Formula	Symmetry	Case	Method	Remark	Nuclear quadrupole coupling constant of ¹⁷O [MHz]	N↑ − N↓ in the atom's Voronoi cell [electrons]
θ-Al2O3	C2/m	Ga on Al's site next to Si on Al's site, charge 0, spin 1/2, on the Al site with 4 O at a mean 1.77 Å and the Al site with 4 O at a mean 1.77 Å, about C1 symmetry, nucleus: O with 1 Si at 1.66 Å, 1 Al at 1.80 Å and 1 Ga at 1.95 Å, 1.66 Å from the atom with the most spin	r²SCAN on HSE06 geometries	this charge is never the stable one	4.14	0.135